Computed values

formula	system	theory	maximum attractive force on the departing Br atom [eV/Å]	height gained by the bromine atom at the force maximum [Å]	trajectory angle to the surface normal upon detachment of the bromine [°]	tangential kinetic energy of the bromine atom as it breaks free of the surface [eV]	kinetic energy Ek of the slab as the bromine atom comes free of the surface [eV]	largest displacement of any substrate atom when the bromine atom breaks free of the surface [Å]
bare buckled-dimer Si(100)-p(2×2) + Br (6.8 nm⁻²)	recoil ejection of Br from the surface, outermost Br atom with 1 Br-Si bond to the surface, 4.868 eV recoil along the outward surface normal, 1.18 nm² cell, 0 K, single trajectory	r²SCAN molecular dynamics	2.36	0.62	18	0.05	0.67	0.34